First-principles data

Formula	System	Method	sum of Ga atomic spin populations [electrons]	sum of N atomic spin populations [electrons]	sum of W atomic spin populations [electrons]
alpha-gallium nitride	interstitial tungsten, +1 charge state, S = 1/2, symmetry close to Cs	HSE	0.15	0.22	0.63